DFT-PBEsol predicts that SrAgAs (Immm) has a bulk modulus of 54 GPa.
HSE06+D3 gives AgC6F5 (Cmcm) a calculated band gap of 4.1 eV.
optB88-vdW gives C4H3BrN2 (P21/c) (at 6 GPa) a calculated smallest direct gap of 2.928 eV.
DFT (r2SCAN) gives La5As4Sb (I4/mmm) a volume of 31 Å³ per atom.
DFT-PBEsol gives FeRuPtAu5 (Pmm2) a lowest optical phonon at the zone centre (negative if imaginary) of 56.17 cm⁻¹.
hybrid DFT (HSE06) gives W₃Ti₅C₂N₂ (C2) a calculated band gap of 0.0 eV.
MACE-MPA-0 (machine-learned potential) gives Ca₄Sn₃O₁₀ (calcium tin oxide) (I4/mmm) (remark: without LO-TO splitting) a highest zone-center phonon frequency of 750 cm⁻¹.
DFT-PBEsol gives Fe7Pt3PdNi3 (P4mm) a volume of 12 Å³ per atom.
DFT (r2SCAN) gives Rb₄TaNb₃N₈ (rubidium tantalum niobium nitride) (P4̄) a volume of 20 Å³ per atom.
rev-vdW-DF2 gives GeSi4C2 (R3m) (+1.5% biaxial strain in the (0001) plane, other dimensions held) a density of states within about 0.4 eV of the Fermi level of 0.158 states/eV per atom.
SCAN predicts that intermetallic Mn₂CoAl (F4̄3m) has a calculated band gap of 0.0 eV.
DFT (r2SCAN) predicts that CdPt₄PdSb (cadmium platinum palladium antimonide) (P4/mmm) has a density of 15.26 g/cm³, a mean distance to the nearest neighbour of 2.713 Å, a lattice constant a of 3.982 Å, a lattice constant c of 7.695 Å and a mean distance from the Cd site to its 12 nearest neighbours of 2.851 Å.